Calculated properties

When BiTaS4 [I41/a] is calculated with r2SCAN+D3(BJ)-ATM, the formation energy is -0.7 eV per atom. We ran MS2 on Y2RhPd [Fm-3m] and found that its formation energy is -0.8 eV per atom.